{"compound": "Ir(CH2CHCH2)(CO)3 on Ir(211)", "method": "rev-vdW-DF2", "remark": "this method missed its lab check; some starts fell apart, so it may be short-lived", "adsorption energy (negative values indicate binding) [eV]": -3.98, "ΔE_f [Ir(s), CH4(g), H2O(g), H2(g) reference] [eV]": 5.73}
{"compound": "monoclinic (P21/c) HfO2 with Nb on 12.5% of the cation sites and N on 6.25% of the anion sites", "system": "stress-free, one quasi-random Hf28Nb4O60N4 cell", "method": "r²SCAN+rVV10", "remark": "not checked against measurements", "shortest pseudocubic lattice parameter [angstrom]": 5.076, "intermediate pseudocubic lattice constant [angstrom]": 5.161, "long-axis lattice parameter of the pseudocubic cell [angstrom]": 5.264}
{"compound": "O-O dimer formed by self-trapped holes (peroxide, defect charge +2) in an amorphous oxide with cation ratio In:Ga:Zn = 2:1:2", "system": "on atoms within a few Å of an O site at the top of the valence band, originally bonded to Zn at 1.97 Å, Zn at 2.01 Å, In at 2.12 Å, In at 2.15 Å", "method": "DD-PBE0", "remark": "a learned potential made the glass; not checked against measurements, and a related check on crystals missed; one site in one model", "E_c − ε(+2/0) [eV]": 2.19, "ε(+2/0) − E_v [eV]": 0.97}
{"compound": "cubic RuAl", "space_group": "Pm-3m, #221", "system": "freestanding [100]-oriented nanowire, 0.58 nm in diameter,, longitudinal transport at 300 K, one 6-atom Al3Ru3 unit per period", "method": "r²SCAN", "remark": "not checked against measurements; magnetic here, unlike the bulk, perhaps spuriously", "ballistic-limit conductance (chemical potential shift Δμ = -0.2 eV) [G₀]": 4.69, "ballistic-limit conductance (chemical potential shift Δμ = -0.1 eV) [G₀]": 4.96, "ballistic-limit conductance (chemical potential shift Δμ = +0.1 eV) [G₀]": 4.98, "ballistic-limit conductance (chemical potential shift Δμ = +0.2 eV) [G₀]": 5.71}
{"compound": "LaOsSi3", "space_group": "I4mm", "system": "r2SCAN structure", "method": "r²SCAN + SOC + Boltzmann transport with a constant mean free path", "remark": "the same calculation in r2SCAN missed its lab check", "low-field ordinary Hall constant at 295 K for a field applied along the a direction (positive if hole-like) [×10⁻¹⁰ m³/C]": 1.51, "ordinary Hall coefficient R_0 in the low-field limit (T = 295 K, H ∥ c, negative for electrons) [×10⁻¹⁰ m³/C]": 1.46, "directionally averaged low-field Hall coefficient R_0 at T = 295 K [×10⁻¹⁰ m³/C]": 1.49}
{"compound": "reaction InH2(g) + e⁻ → InH⁻(g) + H(g)", "method": "CCSD(T)//ωB97X-D3(BJ)", "remark": "not checked against measurements", "thermochemical threshold E_th(0 K) [eV]": 1.07}
{"compound": "SiH3F* dissociation to SiH3* and F* on Mo/Si-terminated t-MoSi2(110)", "method": "harmonic transition-state theory on RPBE//rev-vdW-DF2", "remark": "it probably has a faster way to split", "decadic logarithm of the forward rate coefficient in s⁻¹ at 200 °C": 5.1, "decadic logarithm of the forward rate coefficient in s⁻¹ at 300 °C": 6.5, "decadic logarithm of the forward rate coefficient in s⁻¹ at 400 °C": 7.4, "log10 k_b (s⁻¹ per site, unit coverages) at 300 °C": 9.5, "log10 of the reactive sticking probability at 300 °C": -3.8}
{"compound": "the gas-phase dissociative electron attachment e⁻ + CF3CF=CHF → CF3CFCF⁻ + H", "system": "parent molecule: (Z)-1,2,3,3,3-pentafluoropropene", "method": "ωB97M-V//ωB97X-D3(BJ)", "remark": "not checked against measurements", "thermochemical threshold E_th(0 K) [eV]": 2.13}
{"compound": "HCO/NiSi2(111) (Si-terminated)", "method": "RPBE//rev-vdW-DF2", "remark": "the same calculation in rev-vdW-DF2 missed its lab check", "ΔE_form with CH4, H2O and H2 gases as the energy reference [eV]": 2.30}
{"compound": "a-InGaZnO4 with 6.9 OH/nm²", "system": "reaction O-AlCl2* + H2O → O-AlCl(OH)* + HCl (co-reactant's ligand exchange; following O-H* + AlCl3 → O-AlCl2* + HCl; the grafted Al is bonded to one O and one OH of the surface), 1.16 nm² surface cell", "method": "transition-state theory on r²SCAN+rVV10", "remark": "this method missed its lab check on barriers; a higher saddle may lie on the way; one patch of a glass that a learned potential made; the barrier may be largely the molecule's release from another site; the products lie above the transition state", "log10 of the rate in s⁻¹ per unoccupied site for gas-phase reactant at 1 Torr crossing the barrier at 200 °C": 2.4, "log10 of the rate in s⁻¹ per unoccupied site for gas-phase reactant at 1 Torr crossing the barrier at 300 °C": 2.2, "log10 of the rate in s⁻¹ per unoccupied site for gas-phase reactant at 1 Torr crossing the barrier at 400 °C": 2.2, "log10(k/s⁻¹) from the adsorbed state at 100 °C": 1.2, "log10(k/s⁻¹) from the adsorbed state at 200 °C": 3.6, "log10(k/s⁻¹) from the adsorbed state at 300 °C": 5.1}
{"compound": "breaking of the Sc-O bond in a cluster model of Sc2O3, ScF2(H2O)-OSc(OH)2(H2O), by HF with H3O⁺ participation in the aqueous phase", "system": "with 3 extra waters treated explicitly, 1 mol L⁻¹ preassembled etchant, metal first coordinates the incoming group", "method": "PBE0-D3(BJ)/SMD//B3LYP-D4", "remark": "this method missed its lab check; the change with temperature is unreliable; the metal has fewer neighbors than in many solids, so may react far more easily than its film; the metal may hold too few waters; ωB97M-V's barriers on metals are below measured ones; forms with a further bridge, which can be much lower, were left out", "base-10 logarithm of the per-bond Eyring rate in s⁻¹ at 80 °C and a pre-associated etchant concentration of 1 mol L⁻¹": 7.0}
{"compound": "SiH2Cl2 on hydroxyl-covered β-Ga2O3(010), terminal OH density 5.8 nm⁻², bridging OH density 5.8 nm⁻²", "system": "adsorbed without dissociation, 0.73/nm²", "method": "RPBE-D3//r²SCAN+rVV10", "remark": "not checked against measurements; at best metastable, as a reacted form is lower in r2SCAN+rVV10; a bond of the surface opens", "E_ads (negative for stable adsorption) [eV]": -0.48}
{"compound": "bond scission of adsorbed AlHF2 that gives AlF2* and H* on tungsten (110)", "method": "harmonic transition-state theory on r²SCAN+rVV10//rev-vdW-DF2", "remark": "the same calculation in rev-vdW-DF2 missed its lab check on barriers", "decadic logarithm of the forward rate coefficient in s⁻¹ at 200 °C": 13.0, "decadic logarithm of the forward rate coefficient in s⁻¹ at 300 °C": 13.1, "decadic logarithm of the forward rate coefficient in s⁻¹ at 400 °C": 13.1, "log10 k_b (s⁻¹ per site, unit coverages) at 300 °C": 11.8, "log10 of the reactive sticking probability at 300 °C": 0.0}
{"compound": "methylated amorphous SiO2 (a model of SiOCH), with 2.8 Si-CH3 and 1.4 OH per nm²", "system": "(2,4-dimethylpentadienyl)(ethylcyclopentadienyl)ruthenium adsorbed on a full inhibitor layer of butylphosphonic acid (bound by BuPO3H2 + OH* → PC4H10O3* + H2O; 0.7 per nm²), 1.45 nm² cell", "method": "ωB97M-V//r²SCAN+rVV10", "remark": "not checked against measurements; one patch of a glass that a learned potential made; the slab may have a lower form", "energy of molecular adsorption, with negative values meaning bound [eV]": -0.96}
{"compound": "monoclinic ZrO2(-111) hydroxylated to 4.5 bridged OH groups/nm²", "system": "C atom (bonded to 3 H and C) of intact adsorbed EtOH, areal coverage of 0.75 per square nanometer", "method": "HSE06 ΔSCF on r²SCAN+rVV10 geometries", "remark": "not checked against measurements; a bond of the surface opens", "core-level C 1s binding-energy shift (relative to C bonded to 3 H and C in gaseous EtOH) [eV]": -0.64}
{"compound": "Mg_In near the a-HfO2/a-In3GaZn2O8 interface", "system": "in the amorphous In3GaZn2O8, 3.2 Å away from interface 1", "method": "HISS", "remark": "one site in one model; the same calculation in HSE06 missed its lab check", "thermodynamic charge-state transition energy (+1/-1) measured from the valence band top of amorphous In3GaZn2O8 [eV]": 1.58}
{"compound": "SiMe3Cl adsorbed on fluorinated monoclinic HfO2(001), with 7.6 bridging F per nm²", "system": "adsorbed without dissociation, 0.95/nm²", "method": "RPBE-D3//r²SCAN+rVV10", "remark": "not checked against measurements; one of several forms of this termination; the surface is metastable, as it has a lower form; at best metastable, as a reacted form is lower in r2SCAN+rVV10", "E_ads (negative for stable adsorption) [eV]": -0.64}
{"compound": "interstitial O in a non-crystalline In-Ga-Zn mixed oxide (In:Ga:Zn = 2:1:1 by moles of metal)", "system": "site whose relaxed geometry at charge 0 is a peroxide anion, neighbors In at 2.12 and 2.22 Å for one O, Zn at 2.01 Å and In at 2.16 Å for its partner, E_F at the bottom of the conduction band, ½O2 as reference", "method": "DD-PBE0", "remark": "a learned potential made the glass; not checked against measurements, and a related check on crystals missed; one site in one model", "charged-state formation energy (q = 0) [eV]": 0.55, "charged-state formation energy (q = -2) [eV]": -0.88}
{"compound": "Au(111)/wz-GaN(0001)/Au(111) heterostructure under short-circuit conditions", "system": "8-cation-layer film, fcc Au electrodes strained to the film's lattice, monodomain, sharp interfaces", "method": "r²SCAN+rVV10", "remark": "not checked against measurements", "minimum principal strain of the electrode matched to the film (tensile positive) [%]": -3.5, "maximum principal strain of the electrode matched to the film (tensile positive) [%]": -3.5}
{"compound": "Ru(cymene)(chd) adsorbed on Ru(10-15)", "system": "chd: 1,3-cyclohexadiene, cymene: p-cymene", "method": "r²SCAN+rVV10//rev-vdW-DF2", "remark": "the same calculation in rev-vdW-DF2 missed its lab check on binding energies", "adsorption free energy in the harmonic approximation at 200 °C and 10 Pa [eV]": -5.02, "adsorption free energy in the harmonic approximation at 300 °C and 10 Pa [eV]": -4.70, "adsorption free energy in the harmonic approximation at 400 °C and 10 Pa [eV]": -4.39}
{"compound": "the reaction MoOBr2* → MoOBr* + Br* on Mo(111)", "method": "RPBE//rev-vdW-DF2", "remark": "this method puts whole depositions too far uphill", "reaction energy at infinite separation of the adsorbed species [eV]": -0.25}
{"compound": "Si3≡C• dangling bond near the SiO2/4H-SiC polar-face interfaces, model 3", "system": "0.8 Å into the 4H-SiC from interface 2, the C face, (000-1), of 4H-SiC against SiO2, total charge 0, reaction: C• + H2 → C-H + H", "method": "HSE06", "remark": "one path at one site in one model; this method missed its lab check", "E_a,fwd [eV]": 0.06, "E_a,rev [eV]": 0.25, "ΔE = E_final − E_initial [eV]": -0.19}
{"compound": "otherwise H-covered Ge(001)-2×1, strained by +1.5% in its plane", "system": "reaction Cl* + H* → HCl(g) (recombinative desorption; both atoms leave one Ge atom) with both atoms from the first of two neighbouring top atoms that aren't dimerised (GeH-Cl and GeH-H), 2.64 nm² cell", "method": "rev-vdW-DF2//r²SCAN+rVV10", "remark": "not checked against measurements", "reaction energy ΔE_r to the isolated products [eV]": 1.21, "E_rxn, adsorbed final state, no desorption [eV]": 1.01, "desorption energy of the gaseous product [eV]": 0.20}
{"compound": "layered Ruddlesden-Popper perovskite Ba3Hf2O7", "system": "film with 0% equibiaxial strain in the (001) plane, I4/mmm symmetry, Ruddlesden-Popper prototype cell axes, a ≤ b", "method": "PBEsol on r²SCAN+rVV10 geometries", "remark": "this method missed its lab check", "high-frequency dielectric constant along a": 4.52, "clamped-ion permittivity along the b axis": 4.52, "high-frequency dielectric constant along c": 4.57}
{"compound": "clean NiSi(010) (Pnma setting, b the shortest axis)", "system": "surface Si atom (bonded to 4 Ni and Si, and to O of the adsorbate; 0.1 Å above the adsorbate-free surface's top heavy atom; one of 2 alike) beside intact adsorbed O3, areal coverage of 0.89 per square nanometer", "method": "RPBE ΔSCF on r²SCAN+rVV10 geometries", "remark": "its lab check passed, but had no case like this; the thin slab distorts; the surface is metastable, as it has a lower form; at best metastable, as a reacted form is lower", "Si 2p3/2 core-level binding energy relative to E_F (calibrated against one experimental peak) [eV]": 99.75, "Si 2p3/2 CLS relative to the substrate component [eV]": 0.07}
{"compound": "SiH2I2 adsorbed on Si-terminated MnP-type RhSi(011) (axes b < a < c) precovered with 1.9 acac per nm²", "system": "1.58 nm² cell, acac: acetylacetonate", "method": "rev-vdW-DF2", "remark": "this method missed its lab check on clean surfaces; an adsorbed state may be short-lived; it may split as it lands", "adsorption energy (negative values indicate binding) [eV]": -0.90}
{"compound": "wurtzite AlN co-doped with Ca (16.7% of cation sites) and Si (16.7% of cation sites)", "system": "(0001) film, ε_xx = ε_yy = 0%, single SQS cell (Al32Ca8Si8N48), single ferroelectric domain", "method": "r²SCAN+rVV10", "remark": "not checked against measurements", "elastic constant C11 [GPa]": 314, "elastic constant C12 [GPa]": 130, "elastic constant C13 [GPa]": 101, "elastic constant C33 [GPa]": 297, "elastic constant C44 [GPa]": 93}
{"compound": "MgO", "system": "C(O) center, 0 charge state, S = 1, nearly D3d", "method": "HSE06", "spin population summed over all C atoms [electrons]": 1.44, "spin population summed over all Mg atoms [electrons]": 0.27, "spin population summed over all O atoms [electrons]": 0.29}
{"compound": "the gas-phase dissociative ionization e⁻ + In(NH3) → In + NH3⁺ + 2 e⁻", "method": "r²SCAN-D4//ωB97X-D3(BJ)", "remark": "not checked against measurements", "thermochemical threshold E_th(0 K) [eV]": 10.26}
{"compound": "gaseous SiMe2", "system": "name: dimethylsilicon", "method": "ωB97M-V//ωB97X-D3(BJ)", "Si 3p character of the vertically ionized orbital [%]": 49, "Si 3s character of the vertically ionized orbital [%]": 24, "C 2p character of the vertically ionized orbital [%]": 14, "H 1s character of the vertically ionized orbital [%]": 7, "√⟨r²⟩ of the orbital emptied upon vertical ionization [angstrom]": 1.7}
{"compound": "gaseous Te(tBu)2", "system": "name: bis(tert-butyl)tellurium", "method": "ωB97M-V//ωB97X-D3(BJ)", "remark": "not checked against measurements; spin-contaminated", "VDE (fragmented anion, loosely held together) [eV]": 1.89}
{"compound": "gas-phase reaction Bi(vinyl)3 → BiH(vinyl)2 + C2H2", "method": "ωB97M(2)//PBE0-D3(BJ)", "remark": "not checked against measurements", "reaction enthalpy ΔH_r at T = 298 K [kJ/mol]": 151.7}